{"formula": "Al6PtSr", "sg": "P4/mmm", "case": "Cu_Pt center, 1 of 4 replaced", "xc": "SG4", "substitution energy [eV]": 2.22}
{"formula": "RuTi2Zn", "sg": "P4/mmm", "case": "Ga_Zn center, 1 of 8 replaced", "xc": "PET-OMat-S (machine-learned potential)", "substitution energy [eV]": -0.45}
{"formula": "CoMg6Sn2", "sg": "P-62m", "case": "Au_Mg center (13-fold site), 1 of 18 replaced", "xc": "DFT (LDA)", "remark": "doubtful: it includes the strain energy of another functional's geometry", "substitution energy [eV]": -0.23}
{"formula": "Th3P4-type As4Pa3", "case": "Ge_As center, 1 of 16 replaced", "xc": "PET-MAD-S 1.6 (machine-learned potential)", "substitution energy [eV]": 1.15}
{"formula": "La2SiO5", "sg": "P21/c", "case": "Fe substituting for Si, 1 in 4", "xc": "DFT-r2SCAN", "substitution energy [eV]": 5.70}
{"formula": "Ga2RhSr6", "sg": "P31m", "case": "Pb_Ga center, 1 of 6 replaced", "xc": "DFT-r2SCAN", "substitution energy [eV]": -0.96}
{"formula": "SSeW", "sg": "P-6m2", "case": "Nb_W center (next to 6 S), 1 of 8 replaced", "xc": "DFT (LDA)", "remark": "doubtful: it includes the strain energy of another functional's geometry", "substitution energy [eV]": -1.06}
{"formula": "MgPb2Se4Sn", "sg": "P-1", "case": "Cl_Se center (next to 1 Mg, 3 Pb and 2 Sn), 1 of 16 replaced", "xc": "DFT (LDA)", "remark": "doubtful: it includes the strain energy of another functional's geometry", "substitution energy [eV]": -0.25}
{"formula": "B4Ta3", "sg": "Immm", "case": "S_B center (3-fold site), 1 of 20 replaced", "xc": "optPBE-vdW", "remark": "doubtful: it includes the strain energy of another functional's geometry", "substitution energy [eV]": 5.23}
{"formula": "Cl6CsV", "sg": "F-43m", "case": "Mo_V center, 1 of 4 replaced", "xc": "DFT-HSE06", "remark": "doubtful: it includes the strain energy of another functional's geometry", "substitution energy [eV]": 0.98}
{"formula": "A15 GeMo3", "case": "Fe_Mo center, 1 of 24 replaced", "xc": "PET-OMat-S (machine-learned potential)", "substitution energy [eV]": 0.86}
{"formula": "CuSr", "sg": "Pnma", "case": "Hf_Sr center (7-fold site), 1 of 16 replaced", "xc": "r2SCAN+D3(BJ)", "substitution energy [eV]": 1.35}
{"formula": "Al3AsSb2", "sg": "Pm", "case": "Si substituting for Al (site 4 of 6), 1 in 12", "xc": "PET-MAD-S 1.6 (machine-learned potential)", "substitution energy [eV]": 1.34}
{"formula": "Rh", "sg": "Fm-3m", "case": "Ni substituting for Rh, 1 in 27", "xc": "DFT-r2SCAN", "substitution energy [eV]": 0.36}
{"formula": "ordered WS1.5Te0.5", "sg": "P3m1", "case": "P_S center (site 2 of 6), 1 of 18 replaced", "xc": "rev-vdW-DF2", "substitution energy [eV]": 1.45}
{"formula": "anti-ThCr2Si2-type BiLa2O2", "case": "S_O center, 1 of 10 replaced", "xc": "optB88-vdW", "remark": "doubtful: it includes the strain energy of another functional's geometry", "substitution energy [eV]": 4.30}
{"formula": "Mg2Pd8Zn", "sg": "Cmmm", "case": "Cd substituting for Mg, 1 in 6", "xc": "PET-OMat-S (machine-learned potential)", "substitution energy [eV]": 0.93}
{"formula": "beta-germanium(IV) nitride", "case": "Sc_Ge center, 1 of 12 replaced", "xc": "DFT-PBEsol", "substitution energy [eV]": -0.93}
{"formula": "palladium diselenide", "sg": "P21/c", "case": "Pt_Pd center, 1 of 12 replaced", "xc": "DFT-HSE06", "remark": "doubtful: it includes the strain energy of another functional's geometry", "substitution energy [eV]": -0.08}
{"formula": "AlAsIn2N2", "sg": "Imm2", "case": "Ge_In center, 1 of 10 replaced", "xc": "DFT-r2SCAN", "substitution energy [eV]": 1.27}
{"formula": "CaCuO2", "sg": "P4/mmm", "case": "Ni substituting for Cu, 1 in 8", "xc": "DFT-r2SCAN", "remark": "doubtful: the cells may be in different spin or electronic states, so their differences needn't come from the stated change", "substitution energy [eV]": -0.48}
{"formula": "Ag3Cu", "sg": "P4/nmm", "case": "Au_Ag center (site 3 of 3), 1 of 24 replaced", "xc": "optPBE-vdW", "remark": "doubtful: it includes the strain energy of another functional's geometry", "substitution energy [eV]": -0.28}
{"formula": "Pd20Te7", "sg": "R-3", "case": "Mn_Pd center (site 3 of 4), 1 of 20 replaced", "xc": "DFT-HSE06", "substitution energy [eV]": -0.28}
{"formula": "AgNaSe4Y2", "sg": "P2/m", "case": "Mg_Ag center, 1 of 4 replaced", "xc": "DFT-r2SCAN", "substitution energy [eV]": -1.04}